First-principles data

Q: What does r2SCAN meta-GGA give for a-InGaZnO₄ (cooled at 3 K/ps) with interstitial O (charge 0, as a peroxide ion, with O bonded to In at 2.19 Å, In at 2.22 Å, Zn at 2.26 Å, and O bonded to Ga at 2.10 Å, Zn at 2.11 Å) (remark: a learned potential made the glass)?
A: The oxygen–oxygen bond length is 1.492 Å, the largest harmonic vibrational wavenumber with only the defect atoms free to move is 823 1/cm and the average net Bader charge on that O is -0.72 e.